Calculated properties

According to r2SCAN, the He_i defect in tantalum nitride (TaN) (#189) (most favorable position, He surrounded by 4 Ta and 6 N atoms) has a shortest He-Ta distance of 1.97 Å, a shortest He-N distance of 2.26 Å and a distance of He from the nearest ideal Ta site of 1.80 Å.